Calculated properties

When the gas-phase dissociative electron attachment e⁻ + CoCl2(NCMe) → CoCl(NCMe)⁻ (rearranged) + Cl (NCMe: acetonitrile) is calculated with CCSD(T)//ωB97X-D3(BJ) (remark: not checked against measurements; a large triples correction), the reaction threshold energy from thermochemistry at 0 K is 2.21 eV. We ran ωB97X-D3(BJ) on the gas-phase insertion TaH3Cp2 + SiF2 → TaH2(SiHF2)Cp2 and found that its Hirshfeld partial charge on Ta in the reaction product is 0.23 e and its Hirshfeld partial charge on Si in the reaction product is 0.28 e. We ran r2SCAN molecular dynamics on the recoil ejection of SiCl2 from the surface of pristine Si(100) in the p(2×2) buckled-dimer reconstruction after an uptake of 8.5 Cl atoms nm⁻² (recoil: 6.226 eV to whole SiCl<sub>2</sub>, direction: outward normal, Si-Si bonds to surface: 2, depth of group's Si below highest atom: 3.57 Å, cell: 1.18 nm², temperature: 0 K, one trajectory) and found that its restoring force on the SiCl<sub>2</sub> group at t = 401.81 fs is 0.01 eV/Å, its restoring force on the SiCl<sub>2</sub> group at t = 489.25 fs is -0.06 eV/Å and its restoring force on the SiCl<sub>2</sub> group at t = 572.72 fs is 0.02 eV/Å. We ran RPBE//r2SCAN+rVV10 on the etch reaction ScF3(s) + Htfac(g) → ScF2(tfac)(g) + HF(g) (tfac = trifluoroacetylacetonate) of bulk ScF3 (Pm-3m) (remark: only r2SCAN+rVV10 has a lab check's verdict) and found that its net reaction energy per atom removed is 1.90 eV. When Cl grain-boundary diffusion in bcc Mo, Σ9 (221)/[1-10] symmetric tilt boundary is calculated with r²SCAN (remark: this method missed its lab check), the Cl_Mo–V_Mo pair migration barrier along [1-10] is 1.74 eV, the Cl_Mo–V_Mo pair migration barrier along [11-4] is 2.44 eV, the barrier to chlorine migration by an interstitial or interstitialcy mechanism along [1-10] is 1.99 eV and the barrier to chlorine migration by an interstitial or interstitialcy mechanism along [11-4] is 2.18 eV. When the aqueous cleavage of the In-O bond of In(OH)2(H2O)-OZn(OH)(H2O)2 (a cluster model of an oxide of In, Ga, Zn or Sn, such as IGZO or ITO) by oxalic acid (3 further explicit waters, etchant at 1 mol/L, a path on which the metal first binds the new group) is calculated with r2SCAN-D4/SMD//B3LYP-D4 (remark: this method missed its lab check; the metal has fewer neighbors than in many solids, so may react far more easily than its film; the metal may hold too few waters; ωB97M-V's barriers on metals are below measured ones; forms with a further bridge, which can be much lower, were left out), the log10(k<sub>Eyring</sub>/s⁻¹) per bond at 25 °C with 1 mol/L etchant is 5.1. When inward diffusion of N at the Si-terminated hexagonal MoSi2(10-11) surface (the most weakly bound atom of an adsorbed layer of 5.6 N atoms/nm² (4 per cell), with the others left on the surface, from its most stable site on the surface to that up to 2.15 Å deep) is calculated with rev-vdW-DF2 + harmonic transition-state theory (remark: not checked against measurements; the layer reconstructs the surface, and other reconstructions may be lower; metastable, as a structure with another adatom moved lies lower; a whole plane shifted sideways, so it may depend on the slab's size; a lower route may have been missed; the saddle leads to a state with another adatom moved), the log₁₀ rate constant (s⁻¹) at 200 °C is -2.5, the log₁₀ rate constant (s⁻¹) at 300 °C is 0.2 and the log₁₀ rate constant (s⁻¹) at 400 °C is 2.1. When a nearest-neighbor N<sub>O</sub>–Ti<sub>Mg</sub> pair in magnesia (Fm-3m) (charge 0, spin 1/2, about C4v symmetry, nucleus: Mg with 5 O at 2.09 to 2.14 Å and 1 N at 2.12 Å, 2.91 Å from the atom with the most spin, mean of 4 alike) is calculated with DD-PBE0 on HSE06 geometries, the e²qQ/h for ²⁵Mg is -5.75 MHz and the Voronoi atomic spin population ρ is 0.000 electrons. We ran r²SCAN on ScN (Fm-3m) (in shear on (001) along [110], other stresses relaxed) and found that its shear stress (true) at 1.4% applied shear strain is 2.52 GPa, its shear stress (true) at 3.5% applied shear strain is 6.28 GPa, its shear stress (true) at 7% applied shear strain is 12.3 GPa, its shear stress (true) at 10.5% applied shear strain is 17.9 GPa, its shear stress (true) at 14% applied shear strain is 22.7 GPa and its shear stress (true) at 17.5% applied shear strain is 26.4 GPa. We ran G0W0@ωB97X-D3(BJ)//ωB97X-D3(BJ) on gaseous Ta(CH2SiMe3)Cl4 (name: tetrachloro(trimethylsilylmethyl)tantalum) (remark: not checked against measurements) and found that its binding energy of occupied level 1, counted from the highest, with levels of like energy grouped is 10.5 eV, its binding energy of occupied level 2, counted from the highest, with levels of like energy grouped is 11.0 eV, its binding energy of occupied level 3, counted from the highest, with levels of like energy grouped is 11.1 eV, its binding energy of occupied level 4, counted from the highest, with levels of like energy grouped is 11.4 eV, its binding energy of occupied level 5, counted from the highest, with levels of like energy grouped is 11.7 eV and its binding energy of occupied level 6, counted from the highest, with levels of like energy grouped is 12.0 eV. When the gas-phase ligand exchange SnHCl3 + SiH4 → SnH2Cl2 + SiH3Cl is calculated with ωB97X-D3(BJ), the distance between the Sn and Cl atoms of the reacting bond in the first reactant is 2.29 angstrom, the MBO(Sn–Cl) for the reacting bond in the first reactant is 1.01, the Sn Hirshfeld charge (first reactant) is 0.55 e, the internuclear distance of the reacting Si–H bond in the second reactant is 1.48 angstrom, the Mayer bond order in reactant 2 of the Si–H bond involved in the reaction is 0.96 and the Hirshfeld charge at the Si center of the second reactant is 0.29 e. When randomly placed Cl atoms on Ir sites in IrAl (Pm-3m) (concentration 12% on the iridium sublattice, 6.1 per 100 sites overall, frozen ions, orientationally averaged) is calculated with LDA + Kubo-Greenwood on PBEsol geometries (remark: spin-orbit coupling, which is left out, would probably raise it; many defects may have changed form on relaxing; not fully relaxed), the residual resistivity ρ<sub>0</sub> is 141 uOhm cm and the residual resistivity per unit defect concentration is 23 μΩ cm per % of sites.